Calculated properties

With MS1, we obtain for Sc2SnSi3O11 in P1 (on the lattice of Al2SnSi3O11) a calculated band gap of 3.9 eV.
With PET-OMat-S (machine-learned potential), we obtain for Al2TeS in R3m (remark: doubtful: it relaxed to a cell whose proportions differ from the given one's by over 8%) a shear modulus (Hill average) of 11.12 GPa, a Young's modulus (Hill average) of 27.39 GPa, an elastic constant C11 of 70.63 GPa, an elastic constant C12 of 19.99 GPa, an elastic constant C13 of 11.63 GPa and an elastic constant C33 of 8.22 GPa.
Experimentally, Mo3Ir (Pm-3n) at ambient pressure has a band gap of 0 eV (a metal, no gap). Calculations on cubic Mo-Ir compound Mo₃Ir in Pm3̄n (at 7.5 GPa) with r²SCAN yield a calculated band gap of 0.0 eV.
With r²SCAN, we obtain for D019 Ni₃In (+4.5% biaxial strain parallel to (112̄0), zero out-of-plane strain) a density of states within about 0.2 eV of the Fermi level of 0.924 states/eV per atom, a spin polarisation near the Fermi level of -52.84 %, a largest spin moment on one atom of 0.454 μB, an energy relative to the unstrained cell of 54.17 meV/atom and a mean in-plane stress, positive in tension of 13.10 GPa.
With PBEsol, we obtain for cubic Sr₂AlAsO₆ in Fm3̄m (+1% uniaxial strain parallel to [111]) (remark: doubtful) a static dielectric constant of 18.
With PBEsol, we obtain for rhombohedral CaSb₂TiO₆ in R3 (remark: doubtful: two programs disagree under PBEsol) a hole mass (harmonic mean over directions) of 6.295 m_e, a longitudinal speed of sound in a polycrystal of 3.909 km/s, a transverse speed of sound in a polycrystal of 2.010 km/s and an elastic Debye temperature of 275.3 K.
Calculations on Ca4N4SeS in C2 with PET-MAD-S 1.6 (machine-learned potential) yield a bulk modulus of 54 GPa.
Calculations on Al3BSb4 in Pmm2 with HSE06 yield a calculated smallest direct gap of 0.964 eV.
Calculations on tetragonal Pd-Au-Ag-In compound PdAuAgIn in I4̄m2 with MACE-MPA-0 (machine-learned potential) (remark: without LO-TO splitting) yield a highest zone-center phonon frequency of 142 cm-1.
Calculations on NbCr2C2 in R-3m (+1.5% uniaxial strain along [1-100], other dimensions held) with r²SCAN yield a density of states within about 0.2 eV of the Fermi level of 0.931 states/eV per atom, an energy relative to the unstrained cell of 3.385 meV/atom and a uniaxial stress, positive in tension of 6.559 GPa.
With LDA, we obtain for tetragonal Ta-Ni compound TaNi in P4/nmm a density of states within about 0.2 eV of the Fermi level of 0.567 states/eV per atom and a mean Fermi velocity of 4.388 10⁵ m/s.
Calculations on orthorhombic tantalum diboride in Pmmn with r²SCAN+SOC yield a density of states within about 0.2 eV of the Fermi level of 0.442 states/eV per atom.
With HSE06, we obtain for rhombohedral calcium scandium tin oxide CaSc₂SnO₆ in R3 a calculated smallest direct gap of 5.443 eV.
Calculations on monoclinic In₂PbCl₂Br₂ in C2/m with rVV10 yield a hole mass (harmonic mean over directions) of 0.718 m_e, a shear modulus (Hill average) of 4.68 GPa, a Young's modulus (Hill average) of 13.05 GPa, a Poisson's ratio (Hill average) of 0.395 and a longitudinal speed of sound in a polycrystal of 2.389 km/s.
Calculations on CaZn2As2 in P-3m1 with PBE0 yield a calculated smallest direct gap of 1.864 eV.
With HSE06, we obtain for orthorhombic Ga₅N₂P₃ in Imm2 a formation energy of -0.3 eV/atom.
Calculations on monoclinic Ba₂Sc₂Ag₂SeS₅ in Cm with r²SCAN yield a formation energy of -1.8 eV/atom.
With vdW-DF2, we obtain for Al2B3N5 in R3m (at 20 GPa) a volume of 8 Å³/atom.
With optB88-vdW, we obtain for tetragonal calcium tungsten selenide CaWSe₄ in I4₁/a a hole mass (harmonic mean over directions) of 1.044 m_e.
Calculations on trigonal SrGe₂Se₃ in P3̄m1 with SCAN yield a calculated band gap of 1.0 eV.
Calculations on orthorhombic molybdenum monocarbide in Cmcm with PBEsol yield a lowest optical phonon at the zone centre (negative if imaginary) of 138.7 cm⁻¹.
With r²SCAN, we obtain for tetragonal Ag₂HgGeTe₄ in I4̄2m (+1.5% biaxial strain parallel to (100), zero out-of-plane strain) a lowest optical phonon at the zone centre (negative if imaginary) of 24.23 cm⁻¹.
With WC, we obtain for orthorhombic ordered Mo₀.₅W₀.₅Ge₂ in Cmmm (at 9 GPa) a volume of 14 Å³/atom.
Calculations on rhombohedral rhenium diboride in R3̄m with HSE06 (remark: without LO-TO splitting) yield a highest zone-center phonon frequency of 900 cm-1.
With r²SCAN, we obtain for orthorhombic Ti-Nb-Pd compound TiNb₃Pd₈ in Immm a density of 10.35 g/cm³, a mean distance to the nearest neighbour of 2.724 Å, a lattice constant a of 4.733 Å, a lattice constant b of 8.439 Å, a lattice constant c of 9.464 Å and a mean distance from Nb to its 10 nearest neighbours of 2.757 Å.
Calculations on Na2CdZnP2 in P-6m2 with PET-OMat-S (machine-learned potential) yield a lowest optical phonon at the zone centre (negative if imaginary) of -35.70 cm⁻¹.
Calculations on rhombohedral ordered Sc₀.₅Ga₀.₅N in R3̄m (+1% uniaxial strain parallel to [0001]) with r²SCAN yield a volume of 11 Å³/atom.
Calculations on tetragonal Ge₅Si in I4̄m2 with PBEsol yield a lowest optical phonon at the zone centre (negative if imaginary) of 72.25 cm⁻¹, a mean lattice thermal conductivity at 300 K of 37.36 W/(m K), a lattice thermal conductivity across the c axis at 300 K of 40.44 W/(m K) and a mean lattice thermal conductivity at 300 K with a single isotope of each element of 41.55 W/(m K).
Calculations on Na2LiTlI4 in Cmmm with r²SCAN (remark: without LO-TO splitting) yield a highest zone-center phonon frequency of 188 cm-1.
Calculations on Be2PN3 in Cmc21 (+0.75% uniaxial strain along [001]) with r²SCAN+D3(BJ)-ATM yield a lowest optical phonon at the zone centre (negative if imaginary) of 331.2 cm⁻¹, a mean electronic relative permittivity of 4.351 and a long-wavelength refractive index (mean over directions) of 2.086.
With HSE06, we obtain for orthorhombic Ba-Sr-Pd-Ag compound BaSrPdAg in Amm2 ((001) plane strained biaxially by -1%) a volume of 32 Å³/atom.
With optB88-vdW, we obtain for NiCuAl2 in P3m1 a formation energy of -0.1 eV/atom.